Zn(HCO₂)₂ (space group Imm2) by DFT (r2SCAN) => net magnetic moment 0.00 μB per atom
Li₂Ni₄GeSi (space group P4/mmm) by DFT (r2SCAN) => net magnetic moment 0.00 μB per atom
RbSbBr₄ (space group Pnna) by r2SCAN+rVV10 => net magnetic moment 0.00 μB per atom
Cs₆TlPb₈ (space group R3̄) by DFT (r2SCAN) => net magnetic moment 0.00 μB per atom